Simulation summary

Formula; Space group; System; Theory; Density of states N(E) averaged over approximately E_F ± 0.4 eV [states/eV per atom]
PdAu3; Pmm2; neutral H(i) center, 32-atom cell; HSE12s; 0.232
Zr4Ru; I4/m; neutral Ru vacancy, 25-atom cell; r2SCAN meta-GGA; 1.035